Simulation summary

| Compound | Case | Method | Remark | Harmonic frequency [cm⁻¹] |
|---|---|---|---|---|
| α-cristobalite SiO2(101) with 4.9 single silanols per nm² | band of the O-H stretch of OH bonded to Si (the higher in wavenumber of 2 such; one mode per cell) at the reacting site after the step Zn-O-H* + HfCl4 → Zn-O-HfCl3* + HCl (earlier: ZnMe2 binds at O-H and loses Me as CH4, then H2O replaces the grafted group's Me with OH, releasing CH4), 1.6 nm² cell | DFT-PBEsol | such values missed their lab check in r2SCAN+rVV10; the product may have lower forms | 3732 |